Calculated properties

## TiAl [P4/mmm], boron interstitial (B_i), B2H6/H2 atmosphere at 1 bar per gas, in the absence of compound formation
PBEsol on rescaled r2SCAN geometries results
remark: not checked against measurements; run without spin, though r2SCAN would give the crystal moments; beyond the dilute limit, so only a formal value
log10 of the solubility in B atoms per host atom (100 °C): 5.8
log10 of the solubility in B atoms per host atom (400 °C): 5.3
log10 of the solubility in B atoms per host atom (800 °C): 5.2